DFT results

- cubic In2O3, C substituting for O, charge +3, spin 1/2, about C1 symmetry, nucleus: In with 3 O at 2.01 to 2.32 Å and 1 C at 2.12 Å, with the most spin: HSE06 (remark: this charge is never the stable one; the isotropic part lacks core polarization) principal ¹¹⁵In hyperfine value (smallest in size) 1175 MHz, principal ¹¹⁵In hyperfine value (middle in size) 1180 MHz, principal ¹¹⁵In hyperfine value (largest in size) 1425 MHz